Within PET-OMAD-S (machine-learned potential), NbTa₃S₁₀ (P1, No. 1) is found to have a transverse speed of sound in a polycrystal of 2.334 km/s and an elastic Debye temperature of 281.4 K.

Within PBEsol+D3(BJ), the (100) facet of GaIn₅Sb₆ (C2, No. 5) (6.8 Å thick film) is found to have a computed band gap of 0.39 eV.

The Vac(Ge)[0] defect (next to 3 Co and 7 Ni) in NiCoGe (Pmc2₁, No. 26) (24-atom supercell, elemental reference states) was studied in SevenNet-l3i5 (machine-learned potential), where its formation energy equals 2.18 eV.

The Fe(Al)[0] defect (12-fold site) in Al₈Fe₄Zr (I4/mmm, No. 139) (26-atom host supercell) was studied in DFT (PBEsol), where its density of states within about 0.4 eV of the Fermi level equals 0.591 states/eV per atom, its spin polarisation near the Fermi level equals -20.05 %, its net spin moment of the cell equals 12.93 μB and its largest spin moment on one atom equals 2.130 μB.

Within DFT-LDA, In substituting for Si (site 4 of 9) in Ge5Si9C2 (Pm) (1 in 18) is found to have a computed gap between filled and empty levels of 0.000 eV.

The (101) surface of Hf2CN (I41/amd) (8.1 Å film) was studied in DFT (PBEsol), where its work function equals 2.55 eV.

The Hf(Zr) defect in NbZrN₂ (P6₃mc, No. 186) (x_Hf = 25%) was studied in DFT-LDA, where its density of states within about 0.4 eV of the Fermi level equals 0.364 states/eV per atom.

Rh₃PtRu₈ (C2, No. 5) (well-separated dopants) was studied in r2SCAN meta-GGA, where its lattice constant a equals 10.16 Å, its lattice constant b equals 9.399 Å, its lattice constant c equals 6.915 Å and its shortest distance between the two Pt atoms equals 4.292 Å.

Within DFT (PBEsol), Al₃MnSc₃Si₂ (P6̄2m, No. 189) (remark: not the ground state) is found to have a formation energy of -0.63 eV per atom.

Within HSE06 hybrid DFT, CuPd₂Zr (Pmmn, No. 59) (remark: doubtful: it includes the strain energy of another functional's geometry) is found to have a formation energy of -0.73 eV per atom.

The Hf(V) defect in Pt₆VTa (P4/mmm, No. 123) (1 out of 4) was studied in MACE-MPA-0 (machine-learned potential), where its substitution energy equals -2.33 eV.

The Sn(Nb)[0] defect (14-fold site) in Sn₂FeNb₆ (P31m, No. 157) (27-atom host supercell) was studied in r2SCAN meta-GGA, where its largest shift of a host atom equals 0.182 Å.

Within DFT (PBEsol), the Vac(As)[0] defect in In₃AsSb₂ (P1, No. 1) (36-atom host supercell) (remark: doubtful: a label or description may not fit the structure that was computed) is found to have a mean outward shift of the defect site's first shell of neighbours of -0.307 Å.

The (110) facet of AgPdZrMg (F4̄3m, No. 216) (18.6 Å thick film) was studied in r2SCAN meta-GGA, where its surface energy equals 1.31 J/m².

Within r2SCAN meta-GGA, the (100) surface of Mg2Ir2Al (Immm) (5.8 Å film) is found to have a mean distance to the nearest neighbour of 2.554 Å, a distance between the film's outermost nuclei of 3.893 Å and a shortest distance between two atoms of 2.429 Å.

chalcopyrite ZnGeP2 (I-42d) was studied in HSE06 hybrid DFT, where its computed widest gap near the Fermi level equals 1.887 eV and its computed gap between filled and empty levels equals 1.887 eV. Experimentally, it has a band gap of 2.2 eV (chalcopyrite, 298 K).

Within DFT-LDA, the (100) surface of TaMnPt2 (I4/mmm) (3.9 Å film) is found to have a net magnetic moment of 0.99 μB per atom.

Within HSE06 hybrid DFT, the (101̄0) facet of ZnPt₄Hf₂Mg (R3̄m, No. 166) (3.9 Å thick film) is found to have a computed band gap of 0.00 eV.

Within r2SCAN+D3(BJ), Ga₂InTeSe₂ (Cm, No. 8) is found to have a formation energy of -0.56 eV per atom.

A neutral Cl vacancy in RbBrCl2 (R-3m) (48-atom cell, from the pure elements) was studied in r2SCAN meta-GGA, where its formation energy equals 1.31 eV.

AuK₄Br₂Cl (P2/m, No. 10) was studied in DFT-LDA, where its computed band gap equals 3.20 eV.

The Zr(Ti) defect in TiLa₃Sb₅ (P6₃/mcm, No. 193) (1 out of 4) was studied in r2SCAN+rVV10, where its substitution energy equals -0.56 eV.

Within rVV10, a 2D sheet of CaSr₂I₆ (C2/m, No. 12) (thickness of 2 layers) is found to have an electron affinity of 3.07 eV.

The Ca(Ru)[0] defect in Ru₂CaO₆ (P3̄1m, No. 162) (27-atom supercell, elemental reference states) was studied in HSE06 hybrid DFT (remark: doubtful: the cells may be in different spin or electronic states, so their differences needn't come from the stated change), where its formation energy equals -5.86 eV.

Within DFT (PBEsol), MoTi₅ (P1̄, No. 2) is found to have a density of states within about 0.4 eV of the Fermi level of 1.296 states/eV per atom.

The (100) facet of CaC2-type barium dioxide (15.1 Å thick film) was studied in HSE12, where its electron affinity equals 1.16 eV.

Within r2SCAN meta-GGA, the (11-20) surface of Zr2GaC (R3m) (6.6 Å film) is found to have a work function of 2.70 eV.

Within SCAN+rVV10, a neutral C interstitial in Ca9Bi3N2 (P-3m1) (28-atom cell) is found to have a density of states within about 0.4 eV of the Fermi level of 0.119 states/eV per atom.

Cu₂Pd₅Mo (Fmmm, No. 69) was studied in r2SCAN meta-GGA, where its computed band gap equals 0.00 eV.

PdMgSrBa (R3m, No. 160) was studied in r2SCAN meta-GGA, where its formation energy equals -0.35 eV per atom.

Within MACE-MPA-0 (machine-learned potential), Fe₃Ti₂Sb₂ (R3m, No. 160) is found to have a formation energy of -0.36 eV per atom.

The (101) facet of SnHg₂Rb₂I₄ (I4/mmm, No. 139) (12.5 Å thick film) was studied in HSE06 hybrid DFT, where its electron affinity equals 3.84 eV.